DFT results

With r2SCAN ΔSCF on r2SCAN+rVV10 geometries, we obtain for an N atom (bonded to 2 C and Ta, and to Si of the surface; one of 2 alike) of intact adsorbed Ta(NMe2)5 on dried amorphous SiO2, with strained, exposed Si and 1.4 free OH per nm² (coverage 0.69 per nm²) (remark: its lab check passed, but had no case like this; one small patch, and a learned potential made the glass; the surface is metastable, as it has a lower form; at best metastable, as a reacted form is lower) a core-level N 1s binding energy (from the vacuum level of the adsorbate-free surface, calibrated to one measured line) of 404.47 eV.

With PBEsol ΔSCF on r2SCAN+rVV10 geometries, we obtain for a surface N atom (bonded to 2 Si, and to Al of the adsorbate; level with the adsorbate-free surface's top heavy atom; one of 2 alike) beside reacted AlMe3 (split into CH3Al (on N) and 2 × CH3 (on Si)) on beta-Si3N4 (10-10) (clean surface) (coverage 0.76 per nm²) (remark: its lab check passed, but had no case like this; other products may be lower) a core-level N 1s binding energy (from the vacuum level of the adsorbate-free surface, calibrated to one measured line) of 402.72 eV and a core-level N 1s binding-energy shift (relative to the substrate's own line) of -0.94 eV.

Calculations on an N atom (in C4H12NSi; bonded to H, C and Si, and to Ti of the surface) of the adsorbed product of the step SiH2(NHtBu)2 → SiH2(NHtBu)* + NHtBu* on bare TiN(100) surface (coverage 0.86 per nm²) with RPBE ΔSCF on r2SCAN+rVV10 geometries (remark: its lab check passed, but had no case like this; the program warned about the relaxation's electronic state; the product may have lower forms; the hole is probably overscreened in this small cell) yield a core-level N 1s binding energy (from the Fermi level, calibrated to one measured line) of 399.72 eV and a core-level N 1s binding-energy shift (relative to the substrate's own line) of 2.50 eV.

With HSE06 ΔSCF on r2SCAN+rVV10 geometries, we obtain for an N atom (bonded to 2 N, and to Zr of the surface) of intact adsorbed benzotriazole on hydroxylated monoclinic ZrO2 (-111) facet with 4.5 μ-OH groups per nm² (coverage 0.75 per nm²) (remark: its lab check passed, but had no case like this; at best metastable, as a reacted form is lower; a bond of the surface opens) a core-level N 1s binding energy (from the vacuum level of the adsorbate-free surface, calibrated to one measured line) of 405.75 eV.

With HSE06 ΔSCF on r2SCAN+rVV10 geometries, we obtain for an N atom (bonded to 2 H and C, and to Si of the surface; donating 2 H bonds to Cl) of intact adsorbed aniline on Cl-terminated Si0.5Ge0.5(100)-(2×1) (one Cl per dimer atom) (coverage 0.82 per nm²) (remark: one random arrangement of the alloy) a core-level N 1s binding energy (from the vacuum level of the adsorbate-free surface, calibrated to one measured line) of 406.27 eV.